First-principles data

- orthorhombic hafnium carbodiimide (Pbcn, No. 60): r2SCAN, of the electrons alone, at long wavelengths index of refraction (n) 2.027, birefringence 0.590
- monoclinic As2Ge2Te (Cc, No. 9): r2SCAN+rVV10 with independent particles and r2SCAN+rVV10's gap, where absorption reaches 1 per μm (remark: by direct transitions alone, 0.56 eV above the indirect gap) optical absorption edge taken at α = 1 μm⁻¹ 0.99 eV
- Cs5Au2Cl3 (P2/m): DFT-HSE06 theoretical energy gap 2.61 eV
- Chevrel phase LiMo6Se8 (R-3): r2SCAN, from the Fermi surface mean plasma frequency 1.32 eV
- monoclinic CrGeNaS4 (Pm, No. 6): DFT-r2SCAN largest atom-resolved magnetic moment 2.68 μ_B, μ_0M_s 0.00 T, magnetic energy difference ΔE = E_other − EFM (lowest-energy other order) -37 meV per magnetic atom
- tetragonal BaBrF5Pb2 (P4/mmm, No. 123): r2SCAN+rVV10 magnetic moment per atom 0.00 μB/atom
- Li5Ba2Cu4 (R3m): DFT-r2SCAN average volume per atom 25.1 Å³ per atom
- Ac2CCl2 (R-3m): r2SCAN+rVV10 energy separation between the highest and second-highest valence bands at the VBM k-point 0.26 eV, smallest splitting between the lowest and next conduction bands near the conduction band minimum 2.29 eV, minimum splitting between the top two valence bands near the VBM 0.17 eV, energy of the lowest opposite-spin conduction state above the conduction band minimum 0.00 eV, depth of the highest opposite-spin valence state below the valence band maximum 0.00 eV, electron effective mass averaged in the layer plane 0.47 m_e